DFT results

DFT (r2SCAN) predicts that an O atom (bonded to 1 In, 2 Ga and 1 Zn; 3.80 Å from the defect) at an O vacancy holding one H (charge +1; as H on metal; the missing O was bonded to 1 In, 1 Ga and 1 Zn; nearest metals In at 1.9 Å, Ga at 2.3 Å, Zn at 2.4 Å, In at 2.8 Å and In at 3.4 Å) in amorphous InGaZnO4 (a-InGaZnO4) (remark: not checked against measurements; a learned potential made the glass; without the cell's charged background, about 0.2 eV higher per unit of positive charge; with the core hole its sign may differ) has an initial-state oxygen 1s core-electron binding energy minus its mean value in the film without defects of 0.09 eV and an initial-state O 1s core-level binding energy shift relative to the same atom in the defect-free structure of -0.09 eV.